Calculated properties

Formula  Space group  System  Functional  VBM depth below vacuum [eV]
rock-salt CaS  -  (100) surface  r2SCAN  5.07
LiK<sub>2</sub>RbGe<sub>2</sub>Si<sub>2</sub>  #59  (110) surface  r2SCAN  2.73